In experiments on Ga0.5In0.5As (alloy, F-43m), the band gap is 0.72 eV (polycrystal, 300 K, direct, n = 5e16 to 2.5e18 cm-3, photoconductivity). r2SCANh gives trigonal indium gallium arsenide (InGaAs2) (P3m1, trigonal) ((0001) plane strained biaxially by -1.5%, remaining dimensions unchanged) a calculated lowest direct band-gap energy E_dir of 0.400 eV.